Q: What does GGA-PBEsol give for half-Heusler NiSbSc [F$\bar{4}$3m] (+1.2% uniaxial strain along [001])?
A: The energy relative to the unstrained cell is 1.457 meV/atom and the uniaxial stress, positive in tension is 2.170 GPa.

Q: What does PBEsol+D3 give for hexagonal trilithium phosphide (+1% biaxial strain in the (0001) plane)?
A: The energy relative to the unstrained cell is 1.137 meV/atom and the mean in-plane stress, positive in tension is 1.281 GPa.

Task: estimate the DFT-LDA result for C$_2$SiTi [P$\bar{4}$m2] (-1% biaxial strain in the (110) plane).
Answer: energy relative to the unstrained cell 1.740 meV/atom and mean in-plane stress, positive in tension -2.390 GPa

Q: What does PET-OMat-S (machine-learned potential) give for fluorite cadmium(II) fluoride [Fm$\bar{3}$m] (-0.8% biaxial strain in the (001) plane)?
A: The energy relative to the unstrained cell is 0.896 meV/atom and the mean in-plane stress, positive in tension is -1.329 GPa.

Q: What does GGA-PBEsol give for HfSiC2 [P-4m2] (-3% uniaxial strain along [100], other dimensions held)?
A: The energy relative to the unstrained cell is 12.73 meV/atom and the uniaxial stress, positive in tension is -10.79 GPa.

Q: What does GFN1-xTB (tight binding) give for B3 beryllium telluride (+1.5% biaxial strain in the (001) plane)?
A: The energy relative to the unstrained cell is 4.467 meV/atom and the mean in-plane stress, positive in tension is 2.185 GPa.

Q: What does GGA-PBEsol give for NiP$_4$Si$_3$ [I$\bar{4}$2m] (+2% biaxial strain in the (001) plane, other dimensions held)?
A: The energy relative to the unstrained cell is 10.25 meV/atom and the mean in-plane stress, positive in tension is 4.612 GPa.

Task: estimate the GGA-PBE result for Ca$_2$N$_2$Zn [I4/mmm] (+0.8% biaxial strain in the (001) plane).
Answer: energy relative to the unstrained cell 0.799 meV/atom, mean in-plane stress, positive in tension 1.234 GPa and hole mass (harmonic mean over directions) 0.760 m_e

Task: estimate the PET-OMat-S (machine-learned potential) result for C$_3$Si$_2$Ti [P3m1] (+1.5% biaxial strain in the (0001) plane, other dimensions held).
Answer: energy relative to the unstrained cell 7.210 meV/atom and mean in-plane stress, positive in tension 6.510 GPa

Q: What does PET-OMat-S (machine-learned potential) give for tetragonal silicon(IV) sulfide (-4.5% biaxial strain in the (001) plane, other dimensions held)?
A: The energy relative to the unstrained cell is 15.57 meV/atom and the mean in-plane stress, positive in tension is -2.629 GPa.

Task: estimate the PBE+D3 result for MgZnO2 [R3m] (+0.75% uniaxial strain along [11-20]).
Answer: energy relative to the unstrained cell 0.234 meV/atom and uniaxial stress, positive in tension 0.794 GPa

Task: estimate the r²SCAN result for Al (aluminium) (+0.5% biaxial strain in the (110) plane) (remark: doubtful: the k-mesh, or the interpolation on it, may be too coarse).
Answer: energy relative to the unstrained cell 0.376 meV/atom and mean in-plane stress, positive in tension 0.888 GPa